At the r2SCAN on HSE06 geometries level, the Si-Hf pair (Si_Al–Hf_Al) in aluminium nitride (charge -1, spin 1/2, about Cs symmetry, nucleus: N with 1 Si at 1.85 Å, 3 Al at 1.86 to 1.93 Å and 1 Hf at 2.93 Å, 2.93 Å from the atom with the most spin) shows a ¹⁴N nuclear quadrupole coupling constant of 0.73 MHz and a net spin within the atom's Voronoi cell of 0.047 electrons.
At the r2SCAN on HSE06 geometries level, a Ni-on-B substitution in boron nitride (F-43m) (charge 0, spin 3/2, about Td symmetry, nucleus: N with 4 B at 1.55 to 1.57 Å, 3.97 Å from the atom with the most spin, mean of 12 alike) shows a ¹⁴N nuclear quadrupole coupling constant of -0.24 MHz and a net spin within the atom's Voronoi cell of 0.018 electrons.
According to PBEsol on HSE06 geometries, a vanadium-on-Si substitution in disilicon dinitride oxide (Cmc2_1) (charge 0, spin 1/2, about C1 symmetry, nucleus: N with 2 Si at 1.71 to 1.72 Å and 1 V at 1.84 Å, 1.84 Å from the atom with the most spin) (remark: the sign means little, as η is near 1) has a ¹⁴N nuclear quadrupole coupling constant of 0.59 MHz.
According to r2SCAN on HSE06 geometries, the vacancy-S pair (V_Ga–S_N) in gallium mononitride (charge -1, spin 1/2, about C1 symmetry, nucleus: N with 3 Ga at 1.93 to 1.94 Å, with the most spin) has a ¹⁴N nuclear quadrupole coupling constant of 3.80 MHz and a net spin within the atom's Voronoi cell of 0.815 electrons.